DFT results

According to DFT (r2SCAN), an In atom (bonded to 6 O; 3.25 Å from the defect) at interstitial H (charge -1; as a hydroxyl; nearest metals Ga at 2.3 Å, Ga at 2.5 Å, In at 2.6 Å, In at 3.1 Å and In at 3.2 Å) in amorphous 3:2:1 indium-gallium-zinc oxide (remark: such values missed their lab check, which had only other elements; a learned potential made the glass; metals trap two of the electrons, and in HSE06 such forms are almost never as stable as charge +1; includes a lasting rearrangement of the glass) has an indium-115 quadrupolar coupling C_Q of 249 MHz and an asymmetry ηQ of the quadrupole coupling tensor of 0.47.
According to HSE06 on r2SCAN geometries, an In atom (bonded to 5 O; 2.67 Å from the defect) at interstitial H (charge -1; as H on metal; nearest metals In at 1.8 Å, In at 2.7 Å, Zn at 2.9 Å, In at 2.9 Å and Zn at 3.5 Å) in indium zinc oxide (amorphous, 1 In per 1 Zn) (remark: such values missed their lab check, which had only other elements; a learned potential made the glass; the structure isn't a minimum in HSE06; usually not the lowest form at this charge) has an indium-115 quadrupolar coupling C_Q of -237 MHz.